Calculated properties

We ran ωB97M-V//ωB97X-D3(BJ) on gaseous WCl2Br3 (name: tribromodichlorotungsten) (remark: not checked against measurements) and found that its vertical electron affinity is 3.38 eV.
When gaseous MoCp(CO) (name: carbonyl(cyclopentadienyl)molybdenum) is calculated with ωB97M-V//ωB97X-D3(BJ) (remark: not checked against measurements; a ground state's spin is unsure), the vertical electron affinity is 0.51 eV, the adiabatic electron affinity is 0.77 eV and the anion vertical detachment energy is 1.19 eV.
When gaseous MoCp2 (name: bis(cyclopentadienyl)molybdenum) is calculated with ωB97M-V//ωB97X-D3(BJ) (remark: not checked against measurements), the vertical electron affinity is 0.28 eV, the adiabatic electron affinity is 0.45 eV and the anion vertical detachment energy is 0.54 eV.
We ran B2GP-PLYP-D3(BJ)//ωB97X-D3(BJ) on gaseous AsI (name: arsenic monoiodide) (remark: not checked against measurements; probably a little low, as the bonds to iodine come out too short) and found that its vertical electron affinity is 1.30 eV and its anion vertical detachment energy is 1.45 eV.
When gaseous GaClI (name: chloroiodogallium) is calculated with B2GP-PLYP-D3(BJ)//ωB97X-D3(BJ) (remark: not checked against measurements; probably a little low, as the bonds to iodine come out too short), the vertical electron affinity is 2.36 eV and the anion vertical detachment energy is 3.47 eV.
When gaseous Fe(CO)4(NH3) (name: amminetetracarbonyliron) is calculated with PBE0-D3(BJ)//ωB97X-D3(BJ) (remark: not checked against measurements), the vertical electron affinity is 0.40 eV and the anion vertical detachment energy (the anion is in loosely held pieces) is 3.03 eV.
We ran r2SCAN-D4//ωB97X-D3(BJ) on gaseous VCp (name: (cyclopentadienyl)vanadium) (remark: not checked against measurements) and found that its vertical electron affinity is 0.18 eV.
We ran B2GP-PLYP-D3(BJ)//ωB97X-D3(BJ) on gaseous NiHF (name: fluorohydridonickel) (remark: not checked against measurements; spin-contaminated) and found that its vertical electron affinity is 1.70 eV and its adiabatic electron affinity is 2.17 eV.
When gaseous SiClI (name: chloroiodosilylene) is calculated with B2GP-PLYP-D3(BJ)//ωB97X-D3(BJ) (remark: not checked against measurements), the vertical electron affinity is 1.19 eV, the adiabatic electron affinity is 1.49 eV and the anion vertical detachment energy is 1.62 eV.
When gaseous GeFI (name: fluoroiodogermylene) is calculated with B2GP-PLYP-D3(BJ)//ωB97X-D3(BJ) (remark: not checked against measurements; probably a little low, as the bonds to iodine come out too short), the vertical electron affinity is 1.12 eV and the anion vertical detachment energy is 1.50 eV.
We ran ωB97M-V//ωB97X-D3(BJ) on gaseous CoI2 (name: cobalt diiodide) (remark: not checked against measurements; probably a little low, as the bonds to iodine come out too short) and found that its vertical electron affinity is 2.86 eV and its anion vertical detachment energy is 2.96 eV.
We ran B2GP-PLYP-D3(BJ)//ωB97X-D3(BJ) on gaseous AlF2I (name: difluoroiodoaluminium) (remark: not checked against measurements) and found that its vertical electron affinity is 0.19 eV, its adiabatic electron affinity is 1.24 eV and its anion vertical detachment energy is 2.40 eV.
We ran B2GP-PLYP-D3(BJ)//ωB97X-D3(BJ) on gaseous Fe(PF3) (name: (trifluorophosphine)iron) (remark: not checked against measurements; a ground state's spin is unsure; spin-contaminated) and found that its vertical electron affinity is 0.78 eV and its adiabatic electron affinity is 0.86 eV.
We ran ωB97M-V//ωB97X-D3(BJ) on gaseous HfMe (name: methylhafnium) (remark: not checked against measurements) and found that its vertical electron affinity is -0.06 eV.
When gaseous OsO2 (name: osmium dioxide) is calculated with ωB97M-V//ωB97X-D3(BJ) (remark: not checked against measurements), the vertical electron affinity is 2.74 eV and the adiabatic electron affinity is 2.98 eV.
We ran ωB97M-V//ωB97X-D3(BJ) on gaseous IrH (name: iridium monohydride) (remark: not checked against measurements; includes a large, rough spin-orbit shift) and found that its vertical electron affinity is 1.13 eV, its adiabatic electron affinity is 1.14 eV and its anion vertical detachment energy is 1.13 eV.
When gaseous SiS2 (name: silicon disulfide) is calculated with B2GP-PLYP-D3(BJ)//ωB97X-D3(BJ) (remark: not checked against measurements), the vertical electron affinity is 0.63 eV, the adiabatic electron affinity is 1.78 eV and the anion vertical detachment energy is 2.61 eV.
When gaseous GeClI2 (name: chlorodiiodogermyl radical) is calculated with r2SCAN-D4//ωB97X-D3(BJ) (remark: not checked against measurements; probably a little low, as the bonds to iodine come out too short), the vertical electron affinity is 2.85 eV and the anion vertical detachment energy is 3.93 eV.
When gaseous TaHF (name: fluorohydridotantalum) is calculated with B2GP-PLYP-D3(BJ)//ωB97X-D3(BJ) (remark: not checked against measurements; a ground state's spin is unsure; spin-contaminated), the vertical electron affinity is 0.98 eV and the adiabatic electron affinity is 1.07 eV.
We ran ωB97M-V//ωB97X-D3(BJ) on gaseous CrBr4 (name: chromium tetrabromide) (remark: not checked against measurements; unsure, as CCSD(T) disagrees) and found that its vertical electron affinity is 3.75 eV and its adiabatic electron affinity is 4.38 eV.
We ran CCSD(T)//ωB97X-D3(BJ) on gaseous NHF (name: fluorohydridonitrogen) (remark: not checked against measurements) and found that its vertical electron affinity is 0.47 eV, its adiabatic electron affinity (the anion is in loosely held pieces) is 1.30 eV and its anion vertical detachment energy (the anion is in loosely held pieces) is 4.20 eV.
We ran CCSD(T)//ωB97X-D3(BJ) on gaseous IrI(CO)2 (name: dicarbonyliodoiridium) (remark: not checked against measurements; probably a little low, as the bonds to iodine come out too short) and found that its vertical electron affinity is 1.78 eV and its anion vertical detachment energy is 2.64 eV.
When gaseous BH2Br (name: bromoborane) is calculated with B2GP-PLYP-D3(BJ)//ωB97X-D3(BJ) (remark: not checked against measurements), the vertical electron affinity is -0.03 eV, the adiabatic electron affinity is 0.20 eV and the anion vertical detachment energy is 0.74 eV.
We ran ωB97M-V//ωB97X-D3(BJ) on gaseous MnI(CO)3 (name: tricarbonyliodomanganese) (remark: not checked against measurements; a ground state's spin is unsure; probably a little low, as the bonds to iodine come out too short) and found that its vertical electron affinity is 1.80 eV.
We ran B2GP-PLYP-D3(BJ)//ωB97X-D3(BJ) on gaseous LaI3 (name: lanthanum triiodide) (remark: not checked against measurements; probably a little low, as the bonds to iodine come out too short) and found that its vertical electron affinity is 1.65 eV and its anion vertical detachment energy is 1.81 eV.
We ran PBE0-D3(BJ)//ωB97X-D3(BJ) on gaseous Fe(O2CH)2 (name: bis(formato)iron) (remark: not checked against measurements; the double hybrid and the other functionals disagree) and found that its vertical electron affinity is 0.46 eV.
We ran PBE0-D3(BJ)//ωB97X-D3(BJ) on gaseous Mo(MeCp)(CO) (name: carbonyl(methylcyclopentadienyl)molybdenum) (remark: not checked against measurements; a ground state's spin is unsure) and found that its vertical electron affinity is 0.58 eV, its adiabatic electron affinity is 0.74 eV and its anion vertical detachment energy is 0.84 eV.
We ran CCSD(T)//ωB97X-D3(BJ) on gaseous MnMe2 (name: dimethylmanganese) (remark: not checked against measurements; spin-contaminated) and found that its vertical electron affinity is 0.42 eV, its adiabatic electron affinity is 0.48 eV and its anion vertical detachment energy is 0.43 eV.
When gaseous GeMeI3 (name: triiodo(methyl)germane) is calculated with CCSD(T)//ωB97X-D3(BJ) (remark: not checked against measurements; probably a little low, as the bonds to iodine come out too short), the vertical electron affinity is 0.82 eV and the anion vertical detachment energy is 2.65 eV.
When gaseous IrCl (name: iridium monochloride) is calculated with r2SCAN-D4//ωB97X-D3(BJ) (remark: not checked against measurements; includes a large, rough spin-orbit shift), the vertical electron affinity is 1.77 eV.
When gaseous InHI2 (name: hydridodiiodoindium) is calculated with r2SCAN-D4//ωB97X-D3(BJ) (remark: not checked against measurements; probably a little low, as the bonds to iodine come out too short), the vertical electron affinity is 0.73 eV and the anion vertical detachment energy is 2.66 eV.
We ran PBE0-D3(BJ)//ωB97X-D3(BJ) on gaseous CHCl2I (name: dichloroiodomethane) (remark: not checked against measurements) and found that its vertical electron affinity is 0.27 eV and its adiabatic electron affinity (the anion is in loosely held pieces) is 1.62 eV.